Computed values

Formula & Symmetry & Theory & Result \\
\hline
ordered Ta$_{0.5}$Nb$_{0.5}$CuAl & Amm2 & r²SCAN & volume 14.4 Å³/atom \\
KSr$_2$ThRhZn$_3$ & P3m1 & r²SCAN & energy of formation -0.33 eV/atom \\
NaLi$_2$Ga$_2$O$_3$(BO$_3$) & Cmc2$_1$ & HSE & calculated least direct gap 4.17 eV; calculated band gap with spin-orbit coupling 4.17 eV \\
Hg$_2$(HF)(OH)$_2$F$_2$ & P2$_1$ & r²SCAN+rVV10 & energy of formation -1.25 eV/atom \\
CuInHfSe$_3$(010) slab & Cmcm & r²SCAN+rVV10 & ionization energy 4.34 eV \\
pyrite-type magnesium ditelluride & - & G0W0 with spin-orbit coupling & calculated band gap 2.08 eV \\
La$_2$GaSe & Cmcm & r²SCAN & shear modulus 33 GPa; Young's modulus 83 GPa \\
Ca$_3$Pb$_3$Bi$_6$Te$_{16}$ & R-3m & r²SCAN & net moment 0.00 μB/atom \\
Mg$_2$SnSiP$_4$ & P1 & r²SCAN+rVV10 & volume 22.8 Å³/atom \\
IrTa$_7$Nb$_7$ReO$_{40}$ & Cm & r²SCANh & calculated band gap with spin-orbit coupling 1.78 eV; energy above competing phases 92 meV/atom \\
A15 niobium-germanium(211) slab & Pm-3n & r²SCAN+rVV10 & work function 3.88 eV \\
Li$_2$Ba$_2$SrCaSi$_2$N$_6$ & C2/c & r²SCAN & density 4.50 g/cm³; energy above competing phases 24 meV/atom; cohesive energy 4.61 eV/atom \\